DFT results

According to optB88-vdW//rev-vdW-DF2, the reaction CH2C(CH2)CH2O* + O* → CH2C(CH)CH2O* + OH* on Ru(10-15) (remark: not checked against measurements) has a reaction energy (each species adsorbed separately) of 0.43 eV. At the rev-vdW-DF2 level, the reaction SiBrCl2* → SiBrCl* + Cl* on Si-terminated TiSi(210) (axes b < c < a) (remark: not checked against measurements) shows a reaction energy (each species adsorbed separately) of -0.15 eV. At the r2SCAN+rVV10//rev-vdW-DF2 level, the reaction SiH4* + I* → SiH3* + HI* on Si-terminated tetragonal MoSi2(112) (remark: not checked against measurements) shows a reaction energy (each species adsorbed separately) of 0.73 eV. At the r2SCAN+rVV10//rev-vdW-DF2 level, the reaction CH3CCH3* + O* → CH3CCH2* + OH* on the W(110) surface (remark: not checked against measurements) shows a reaction energy (each species adsorbed separately) of 0.11 eV. At the HSE06-D3(BJ)//r2SCAN+rVV10 level, the reaction SiH2Cl* → SiHCl* + H* (decomposition of an adsorbed fragment; the group's H moves to a surface Si atom that is three or more bonds from its site, and its Si atom bonds to a surface Si atom that is two bonds from its site) at the two atoms of one dimer (Si-SiH2Cl and Si-Cl) on otherwise clean silicon (001)-2×1 surface with one germanium atom just beneath the site (lateral cell area of 2.36 nm²) (remark: not checked against measurements; a bare dimer is flat rather than buckled in some state) shows a reaction energy of -0.60 eV and a reaction energy (to the product, at the best site found) of -0.89 eV. At the RPBE//rev-vdW-DF2 level, COH(ads) → OH(ads) + C(ads) on Al-terminated RuAl(100) (remark: not checked against measurements) shows a reaction energy (each species adsorbed separately) of -1.60 eV. According to HSE06-D3(BJ)//r2SCAN+rVV10 with a ωB97M-V cluster correction, the reaction SnCl2(g) → SnCl2* (addition to dangling bonds; the Sn atom bridges the two sites) at two bonded surface atoms (bare Si and bare Si) on otherwise hydrogen-terminated Si(110) surface (lateral cell area of 1.25 nm²) (remark: not checked against measurements) has a reaction energy (from the separated reactants to the product) of -1.10 eV. According to rev-vdW-DF2, the reaction cyclo[C(CH2CH3)(SiH2)CHCHCHCH]* → cyclo[C(CH2CH3)(SiH)CHCHCHCH]* + H* on Ni/Si-terminated NiSi(010) (axes b < a < c) (remark: not checked against measurements) has a reaction energy (each species adsorbed separately) of -0.18 eV. According to ωB97M-V//r2SCAN+rVV10, the reaction GaCl3(g) + H* → GaCl2* + HCl(g) (exchange with a surface group; the molecule's Cl atom bonds to the surface group's H atom, and the rest of the molecule stays on the surface) at a surface Al atom on H-passivated AlN(0001) (0.75 ML H coverage, 1.00 nm² surface cell) (remark: not checked against measurements; other bonds change too) has a reaction energy (from the separated reactants to the separated products) of -1.57 eV, a reaction energy (from the separated reactants to the adsorbed products, before desorption) of -1.75 eV and a desorption energy of the gaseous product of 0.18 eV. At the RPBE//rev-vdW-DF2 level, cyclo[C(CHC)CCCHCH]* → CCHCHC(C)CHC* on Rh(211) (remark: not checked against measurements) shows a reaction energy (each species adsorbed separately) of -0.37 eV. According to rev-vdW-DF2, Al(CH2CHCH2)I2* → AlI2* + CH2CHCH2* on Al/Co-terminated CoAl(110) (remark: this method puts whole depositions too far uphill; an adsorbate has partly split; close to its periodic image, so may depend on the cell's size; a bond is so stretched that an adsorbate may be little more than its pieces) has a reaction energy (each species adsorbed separately) of -0.46 eV. According to RPBE//rev-vdW-DF2, the bond-breaking step that turns adsorbed CCCHCHCC into adsorbed CCCHCCC plus hydrogen adatom on Al/Ir-terminated IrAl(110) (remark: not checked against measurements) has a reaction energy (each species adsorbed separately) of 0.93 eV.